{"formula": "K2PdC2", "sg": "P-3m1", "xc": "r2SCAN with spin-orbit coupling", "spin splitting at the valence edge in r2SCAN [meV]": 0.000, "linear coefficient of the valence edge's spin splitting in r2SCAN [eV Å]": 0.00, "share of Rashba's pattern in the valence edge's spins in r2SCAN [%]": 0.00, "spin splitting at the conduction edge in r2SCAN [meV]": 0.000, "linear coefficient of the conduction edge's spin splitting in r2SCAN [eV Å]": 0.00}